Calculated properties

## VMo4 (space group C2/m), (001) surface, 8.0 Å film
WC results
near-Fermi-level density of states (DOS, window half-width ≈ 0.2 eV): 0.843 states/eV per atom